{"compound": "La8Ge5As", "space_group": "I-4, #82", "system": "neutral arsenic-on-germanium antisite defect (site 1 of 2), 28-atom cell, chemical potentials of the pure elements", "method": "r2SCAN+SOC", "remark": "doubtful: it includes the strain energy of another functional's geometry", "formation energy [eV]": -1.31}
{"compound": "Ni7Co", "space_group": "P-6m2, #187", "system": "neutral vacant nickel site (site 3 of 3), calculated in a cell of 24 atoms", "method": "DFT-r2SCAN", "mean outward shift of the defect site's first shell of neighbours [Å]": -0.030, "largest shift of a host atom [Å]": 0.046}
{"compound": "Al3Pt2Rh(110) slab", "space_group": "P4/mmm, #123", "system": "8.2 Å slab", "method": "v2-sregTM", "work function [eV]": 4.94}
{"compound": "ordered Mg0.5Cd0.5B2", "space_group": "Pmmm, #47", "method": "SevenNet-0 (machine-learned potential)", "volume [Å³ per atom]": 10.4}
{"compound": "Ca8Sr3Ba3", "space_group": "P-1, #2", "system": "neutral vacant strontium site (next to 4 Ba, 6 Ca and 2 Sr), 28-atom cell, chemical potentials of the pure elements", "method": "DFT-PBEsol", "formation energy [eV]": 0.87}
{"compound": "TaRhO4(001) slab", "space_group": "P2/c, #13", "system": "7.7 Å slab", "method": "r2SCAN+rVV10", "ionization energy [eV]": 6.00}
{"compound": "AlFeRuTa", "space_group": "F-43m, #216", "system": "neutral aluminum-on-iron antisite defect, calculated in a cell of 32 atoms", "method": "PBEsol+DMFT", "largest lasting moment of a d shell in the paramagnet [μB]": 0.265, "largest instantaneous moment of a d shell [μB]": 1.667}
{"compound": "Zn5MnHf6", "space_group": "Immm, #71", "method": "r2SCAN+rVV10", "formation energy [eV per atom]": -0.22}
{"compound": "Al2Mo(001) slab", "space_group": "Cmcm, #63", "system": "11.0 Å slab", "method": "DFT-HSE06", "density of states within about 0.2 eV of the Fermi level [states/eV per atom]": 0.424}
{"compound": "InSbTe2", "space_group": "P21/m, #11", "system": "2D form, 2-layer", "method": "BEEF-vdW", "cleavage energy [J/m²]": 0.30}
{"compound": "In3GaP2Sb2", "space_group": "R3m", "system": "neutral In-on-Ga antisite, 32-atom cell, from the pure elements", "method": "DFT-PBEsol", "formation energy [eV]": 0.34}
{"compound": "BiCu6AsTe8", "space_group": "Amm2, #38", "method": "PET-OMAD-S (machine-learned potential)", "volume [Å³ per atom]": 27.1}
{"compound": "Mo4Al3", "space_group": "I4/mmm", "method": "r2SCAN+rVV10", "density of states within about 0.4 eV of the Fermi level [states/eV per atom]": 0.492}
{"compound": "Zn3GeTe2F6", "space_group": "C2, #5", "system": "neutral fluorine interstitial, calculated in a cell of 36 atoms", "method": "DFT-PBEsol", "net spin moment of the cell [μB]": 1, "largest spin moment on one atom [μB]": 0.313}
{"compound": "ordered Ge0.6875Si0.3125", "space_group": "Cm, #8", "method": "r2SCAN50", "theoretical widest gap near the Fermi level [eV]": 2.940, "theoretical gap between filled and empty levels [eV]": 2.940}
{"compound": "Cd5MgSeTe5", "space_group": "Pm, #6", "system": "phosphorus at the selenium position, substituted fraction x = 1/4", "method": "N12", "remark": "doubtful: it includes the strain energy of another functional's geometry", "substitution energy [eV]": 1.97}
{"compound": "hexagonal magnesium diboride", "system": "fluorine at the boron position, substituted fraction x = 1/48", "method": "DFT-r2SCAN", "remark": "doubtful: a label or description may not fit the structure that was computed", "mean distance from the doped site to its 3 nearest neighbours [Å]": 2.025}
{"compound": "marcasite-type ruthenium dinitride(001) slab", "system": "6.7 Å slab", "method": "optPBE-vdW", "work function [eV]": 4.31}
{"compound": "CoTeBr", "space_group": "R3m, #160", "method": "rVV10", "remark": "doubtful", "hole mass (harmonic mean over directions) [m_e]": 1.699}
{"compound": "L12 CuAu3", "system": "hafnium at the gold position, with 3.7% hafnium", "method": "DFT-r2SCAN", "density of states within about 0.4 eV of the Fermi level [states/eV per atom]": 0.299}
{"compound": "Sn3AsTe2(001) slab", "space_group": "C2/m, #12", "system": "19.7 Å slab", "method": "HISS+SOC", "theoretical band gap [eV]": 0.00}
{"compound": "Al2GaInP4", "space_group": "R3m, #160", "system": "neutral vacant aluminum site (site 2 of 2), calculated in a cell of 32 atoms", "method": "DFT (LDA)", "remark": "doubtful", "net spin moment of the cell [μB]": 0.999}
{"compound": "In9Y2Ca", "space_group": "P4/mmm, #123", "system": "neutral vacant indium site (site 2 of 4), calculated in a cell of 24 atoms", "method": "r2SCAN+rVV10", "remark": "doubtful", "density of states within about 0.4 eV of the Fermi level [states/eV per atom]": 0.443}
{"compound": "InCu7O4", "space_group": "C2/m", "method": "DFT-PBEsol", "shear modulus (Hill average) [GPa]": 6.79, "Young's modulus (Hill average) [GPa]": 19.86, "Poisson's ratio (Hill average)": 0.463}
{"compound": "SnNi4U", "space_group": "F-43m, #216", "system": "neutral vacant tin site, 24-atom cell, chemical potentials of the pure elements", "method": "PET-OMat-S (machine-learned potential)", "formation energy [eV]": 0.42}
{"compound": "Ti3Nb3Ge2Si", "space_group": "P-62m, #189", "method": "PET-MAD-S 1.6 (machine-learned potential)", "volume [Å³ per atom]": 16.3}
{"compound": "FeW2Ta3", "space_group": "P4/mmm, #123", "system": "neutral iron-on-tantalum antisite defect (8-fold site), 24-atom cell, chemical potentials of the pure elements", "method": "DFT-r2SCAN", "formation energy [eV]": 1.51}
{"compound": "Fe4HfMg", "space_group": "F-43m, #216", "system": "osmium at the iron position, substituted fraction x = 1/16", "method": "DFT-PBEsol", "lattice constant a [Å]": 6.826, "mean distance from the doped site to its 6 nearest neighbours [Å]": 2.458, "change in volume per atom [%]": 1.751}
{"compound": "Sn3Ru4Sc", "space_group": "I4/mmm, #139", "method": "DFT-r2SCAN", "remark": "doubtful", "density of states within about 0.4 eV of the Fermi level [states/eV per atom]": 0.257}
{"compound": "CuLuSrSe3", "space_group": "Cmcm, #63", "system": "phosphorus at the selenium position (5-fold site), substituted fraction x = 1/18", "method": "DFT-r2SCAN", "substitution energy [eV]": 2.26}
{"compound": "Fe2Mg", "space_group": "Fd-3m, #227", "system": "copper at the magnesium position, substituted fraction x = 1/8", "method": "DFT-r2SCAN", "density of states within about 0.4 eV of the Fermi level [states/eV per atom]": 0.744, "spin polarisation near the Fermi level [%]": -53.67, "net spin moment of the cell [μB]": 40.93, "largest spin moment on one atom [μB]": 2.773}
{"compound": "AuLaSrGe", "space_group": "F-43m, #216", "method": "DFT-r2SCAN", "volume [Å³ per atom]": 27.3}